Calculated properties

When Ag on Zn's site in MgZnO2 (space group Pmc21) (an ordered alloy) is calculated with hybrid DFT (HSE06), the nearest-neighbor Ag-O distance (charge state +1) is 2.09 Å, the off-center displacement of Ag (charge state +1) is 0.14 Å, the nearest-neighbor Ag-O distance (charge state 0) is 2.11 Å, the off-center displacement of Ag (charge state 0) is 0.11 Å, the nearest-neighbor Ag-O distance (charge state -1) is 2.27 Å and the off-center displacement of Ag (charge state -1) is 0.02 Å.